r2SCAN meta-GGA predicts that an ordered alloy formed by replacing 1 out of every 16 Mo atoms with Pd in molybdenum (space group Im-3m) (neutral Mo₁₅Pd supercell, space group Pm-3m, uniaxial tension along [100], transverse stresses relaxed) has a σ_true (tension, ε = 1%) of 3.25 GPa, a σ_true (tension, ε = 2.5%) of 7.72 GPa, a σ_true (tension, ε = 5%) of 14.2 GPa, a σ_true (tension, ε = 7.5%) of 19.3 GPa, a σ_true (tension, ε = 10%) of 22.6 GPa and a σ_true (tension, ε = 11.2%) of 23.4 GPa.
r2SCAN+rVV10 on rev-vdW-DF2 geometries gives an ordered monolayer of the alkyne C20H38 (R-C≡CH → RCC* + ½ H2, R = octadecyl) on unmodified iridium (111) (surface density 4.49 molecules per nm², 2 in each cell) (remark: this kind of calculation missed its lab check; such changes were mostly too negative) a coating-induced work function change of -2.25 eV.